First-principles data

Experimentally, Hf (cubic, Im-3m) has a work function of 3.53 eV (high-temperature phase, wire heated in vacuum, thermionic emission).
Q: What does r2SCAN give for a (10-11)-oriented surface of hexagonal hafnium (Hf) (space group P63/mmc) (17.0 Å slab, relaxed in the 1×1 cell, cut between atomic planes 2.02 Å apart) (remark: r2SCAN probably overstates the clean faces' magnetism)?
A: The workfunction is 4.13 eV.

Q: What does rev-vdW-DF2 give for an ordered monolayer of the silanetriol C11H27NO3Si (O-H* + R-Si(OH)3 → O-Si(OH)2R* + H2O, R = 11-aminoundecyl) on OH-covered (0001) face of α-Al2O3 bearing 15.3 bridging OH groups per square nanometre (3.41 molecules per nm², 2 per cell) (remark: not checked against measurements; the silanes aren't cross-linked)?
A: The energy change per molecule on reaction of the gas with the uncoated surface (negative if energy is released) is -1.31 eV and the reaction energy per unit area relative to the uncoated surface and gas-phase molecules (negative = favorable) is -4.5 eV/nm².

Task: estimate the harmonic transition-state theory on r2SCAN+rVV10//rev-vdW-DF2 result for the surface reaction CHC(ads) → CH(ads) + C(ads) on the Si/Ti-terminated (131) face of C54-TiSi2 (lattice parameters a < b < c) (remark: the same calculation in rev-vdW-DF2 missed its lab check on barriers; the surface itself rearranges).
Answer: log10 of the backward rate constant in site⁻¹ s⁻¹ at 300 °C and unit coverages 0.3

Task: estimate the HISS result for interstitial O near the interface of Al2O3 on GaN(0001) (0.0 Å into the GaN from interface 2, the N face, (000-1), of GaN against Al2O3, bonded to 3 Ga at charge +2, bonded to 3 Al at charge -2) (remark: one site in one model; not converged with the cell's size; its depth differs with its charge; the same calculation in HSE06 missed its lab check).
Answer: effective correlation energy U_eff at charge state -1 -1.40 eV